DFT results

SrCaAg (space group C2/m), (110) surface, 8.1 Å film; DFT (LDA) (remark: doubtful: it includes the strain energy of another functional's geometry); surface energy 0.86 J m⁻²
hexagonal AsC$_2$SbTa$_4$(11$\bar{2}$0) (space group P$\bar{6}$m2, no. 187), 5.0 Å thick film; DFT (r2SCAN); surface energy 2.08 J m⁻²
Ca2Ir2Ga (space group Immm), (100) surface, 8.0 Å film; DFT (r2SCAN); surface energy 1.28 J m⁻²
tetragonal Cu$_2$Si$_2$Sr(100) (space group I4/mmm, no. 139), 6.2 Å thick film; DFT-PBEsol; surface energy 1.26 J m⁻²
hexagonal strontium nickelate(10$\bar{1}$0) (space group P6$_3$mc, no. 186), 18.5 Å thick film; r2SCAN+rVV10; surface energy 0.90 J m⁻²
tetragonal AuTa$_8$(110) (space group I4/mmm, no. 139), 20.4 Å thick film; r2SCAN+SOC (remark: doubtful: it includes the strain energy of another functional's geometry); surface energy 3.03 J m⁻²
rhombohedral IrOSc$_3$(10$\bar{1}$0) (space group R$\bar{3}$c, no. 167), 7.0 Å thick film; SevenNet-0 (machine-learned potential); surface energy 0.84 J m⁻²
orthorhombic Ga$_2$InSb$_3$(010) (space group C222$_1$, no. 20), 9.4 Å thick film; PBEsol+D3(BJ) (remark: doubtful: it includes the strain energy of another functional's geometry); surface energy 0.77 J m⁻²